Calculated properties

formula & space group & case & method & remark & d$_{NN}$(Li–Al) at q = +4 [Å] & distance of the Li atom from the lattice site, charge +4 [Å] & d$_{NN}$(Li–As) at q = +1 [Å] & distance of the Li atom from the lattice site, charge +1 [Å] \\
\hline
cubic indium aluminum arsenide InAl$_3$As$_4$ & P$\bar{4}$3m, #215 & substitutional Li on the Al site, chemically ordered alloy & DD-RSH-CAM & this charge state isn't settled & 2.65 & 2.46 & 2.53 & 0.15 \\